Simulation summary

cubic rocksalt (B1) ZnO doped with titanium on 4.17% of the cation sites, charge-balanced by vacancies on 4.17% of the cation sites, fully relaxed Zn44Ti2O48 supercell, one special quasi-random structure by DFT-r2SCAN (remark: the same calculation in r2SCAN+rVV10 missed its lab check) → energy relative to the wurtzite phase 144.5 meV per formula unit
cubic rocksalt (B1) ZnO with lithium and scandium substituting 16.7% and 16.7% of the cations, respectively, fully relaxed Zn32Li8Sc8O48 supercell, one special quasi-random structure by r²SCAN+rVV10 (remark: this method missed its lab check) → energy relative to the wurtzite phase -56.3 meV per formula unit
zinc-blende-type GaN alloyed with Be and Sn at cation fractions of 25% and 25%, respectively, fully relaxed Ga24Be12Sn12N48 supercell, one special quasi-random structure by HSE06 on r²SCAN+rVV10 geometries (remark: not checked against measurements) → energy relative to the wurtzite phase 19.6 meV per formula unit
ZnO:Li,Y (4.17 and 4.17 cat%, respectively), layered hexagonal structure with the layers fixed flat, fully relaxed Zn44Li2Y2O48 supercell, one special quasi-random structure by r²SCAN+rVV10 (remark: not checked against measurements) → energy relative to the wurtzite phase 86.8 meV per formula unit
zinc-blende-type ZnO alloyed with Li and In at cation fractions of 25% and 25%, respectively, fully relaxed Zn24Li12In12O48 supercell, one special quasi-random structure by DFT-r2SCAN (remark: not checked against measurements) → energy relative to the wurtzite phase 39.0 meV per formula unit
zinc blende ZnS with Cd on 16.7% of the cation sites, stress-free, one quasi-random Zn40Cd8S48 cell by r²SCAN+rVV10 (remark: not checked against measurements) → energy relative to the wurtzite phase -4.3 meV per formula unit
GaN:Zn,Ge (4.17 and 4.17 cat%, respectively), layered hexagonal structure with the layers fixed flat, fully relaxed Ga44Zn2Ge2N48 supercell, one special quasi-random structure by r²SCAN+rVV10 (remark: not checked against measurements) → energy relative to the wurtzite phase 480.5 meV per formula unit
zincblende Al0.67Sc0.33N with 2.08% of the anion sites occupied by As, fully relaxed Al32Sc16N47As supercell, one special quasi-random structure by r²SCAN+rVV10 (remark: not checked against measurements) → energy relative to the wurtzite phase 106.0 meV per formula unit
zinc-blende-type AlN alloyed with Be and Ti at cation fractions of 25% and 25%, respectively, fully relaxed Al24Be12Ti12N48 supercell, one special quasi-random structure by HSE06 on r²SCAN+rVV10 geometries (remark: not checked against measurements) → energy relative to the wurtzite phase 77.0 meV per formula unit
zinc-blende-type GaN alloyed with Ca and Ge at cation fractions of 25% and 25%, respectively, fully relaxed Ga24Ca12Ge12N48 supercell, one special quasi-random structure by r²SCAN+rVV10 (remark: not checked against measurements) → energy relative to the wurtzite phase 73.2 meV per formula unit
rock salt Zn0.67Mg0.33O with Ca on 8.33% of the cation sites, stress-free, one quasi-random Zn28Mg16Ca4O48 cell by HSE06 on r²SCAN+rVV10 geometries (remark: the same calculation in r2SCAN+rVV10 missed its lab check) → energy relative to the wurtzite phase 80.9 meV per formula unit
zinc-blende-type AlN alloyed with Mg and Ge at cation fractions of 16.7% and 16.7%, respectively, fully relaxed Al32Mg8Ge8N48 supercell, one special quasi-random structure by DFT (LDA) (remark: not checked against measurements) → energy relative to the wurtzite phase 19.2 meV per formula unit
zincblende ZnS with 25% Cd cation substitution, fully relaxed Zn36Cd12S48 supercell, one special quasi-random structure by DFT-PBEsol (remark: not checked against measurements) → energy relative to the wurtzite phase -2.6 meV per formula unit
zinc-blende-type AlN alloyed with Sr and Si at cation fractions of 12.5% and 12.5%, respectively, fully relaxed Al36Sr6Si6N48 supercell, one special quasi-random structure by DFT-r2SCAN (remark: not checked against measurements) → energy relative to the wurtzite phase 30.5 meV per formula unit
rock salt ZnO with Zr on 4.17% of the cation sites and compensating vacancies on 4.17% of the cation sites, stress-free, one quasi-random Zn44Zr2O48 cell by DFT-r2SCAN (remark: the same calculation in r2SCAN+rVV10 missed its lab check) → energy relative to the wurtzite phase 125.6 meV per formula unit
layered hexagonal (held flat) GaN with Zn on 4.17% of the cation sites and Sn on 4.17% of the cation sites, stress-free, one quasi-random Ga44Zn2Sn2N48 cell by DFT-PBEsol (remark: not checked against measurements) → energy relative to the wurtzite phase 441.9 meV per formula unit
rock salt GaN with Ca on 16.7% of the cation sites and Nb on 8.33% of the cation sites, stress-free, one quasi-random Ga36Ca8Nb4N48 cell by DFT (LDA) (remark: the same calculation in r2SCAN+rVV10 missed its lab check) → energy relative to the wurtzite phase 438.7 meV per formula unit
cubic rocksalt (B1) AlN with strontium and titanium substituting 12.5% and 12.5% of the cations, respectively, fully relaxed Al36Sr6Ti6N48 supercell, one special quasi-random structure by DFT-PBEsol (remark: the same calculation in r2SCAN+rVV10 missed its lab check) → energy relative to the wurtzite phase 278.0 meV per formula unit
zinc blende AlN with Be on 12.5% of the cation sites and Hf on 12.5% of the cation sites, stress-free, one quasi-random Al36Be6Hf6N48 cell by DFT-PBEsol (remark: not checked against measurements) → energy relative to the wurtzite phase 41.3 meV per formula unit
rock salt Al0.67Sc0.33N with Ca on 2.08% of the cation sites and Si on 2.08% of the cation sites, stress-free, one quasi-random Al30Sc16SiCaN48 cell by DFT (LDA) (remark: the same calculation in r2SCAN+rVV10 missed its lab check) → energy relative to the wurtzite phase 28.2 meV per formula unit
AlN:Ga,La (12.5 and 12.5 cat%, respectively), layered hexagonal structure with the layers fixed flat, fully relaxed Al36Ga6La6N48 supercell, one special quasi-random structure by DFT (LDA) (remark: not checked against measurements) → energy relative to the wurtzite phase 271.5 meV per formula unit
Ga-doped layered hexagonal ZnO with charge-compensating cation vacancies (Ga on 4.17%, vacancies on 2.08% of cation sites), layers held flat, fully relaxed Zn45Ga2O48 supercell, one special quasi-random structure by DFT-PBEsol (remark: not checked against measurements) → energy relative to the wurtzite phase 105.9 meV per formula unit
layered hexagonal (held flat) ZnO with Na on 8.33% of the cation sites and In on 8.33% of the cation sites, stress-free, one quasi-random Zn40Na4In4O48 cell by DFT (LDA) (remark: not checked against measurements) → energy relative to the wurtzite phase 73.2 meV per formula unit
zincblende AlN with 2.08% of the anion sites occupied by As, no external stress, supercell composition Al48N47As by DFT-r2SCAN (remark: not checked against measurements) → energy relative to the wurtzite phase 45.1 meV per formula unit